Calculated properties

## interface between Ag(111) and Ti-terminated CaTiO3(010) (orthorhombic perovskite type)
r2SCAN+rVV10 results
interlayer distance at the interface: 2.31 angstrom

## interface between Mo(110) and MgF2(101) (rutile type)
r2SCAN+rVV10 results
interlayer distance at the interface: 2.07 angstrom

## interface between Pt(001) and TiO2(110) (rutile structure)
r2SCAN+rVV10 results
interlayer distance at the interface: 1.75 angstrom